Computed values

Crystal	Case	Method	Remark	C_Q(¹⁷O) [MHz]	η_Q
InGaZnO4 in the amorphous state	O atom (neighbours Zn at 1.87 Å (which has 4 O), Zn at 1.93 Å (5 O), Ga at 1.95 Å (5 O); 2.6 Å from the defect) at interstitial H (charge -1; as H on metal; nearest metals Ga at 1.8 Å, In at 1.9 Å, Ga at 2.7 Å, Zn at 3.0 Å and In at 3.1 Å)	r²SCAN	such values missed their lab check; a learned potential made the glass; usually not the lowest form at this charge	1.51	0.81